formula; case; theory; intrinsic atomic orbital charge on Co [e]; mean intrinsic atomic orbital charge per H2PO4 ligand [e]; mean intrinsic atomic orbital charge per water ligand [e]; intrinsic atomic orbital charge on the most positive H [e]
[Co(H2PO4)2(H2O)4]+ in water; "octahedral, singlet, ligand bound by 2 phosphoryl O, protonated at phosphoryl O ×4; ligand, in any protonation state: phosphate"; ωB97M-V/SMD//B3LYP-D4 with no outer waters; 1.50; -0.62; 0.18; 0.453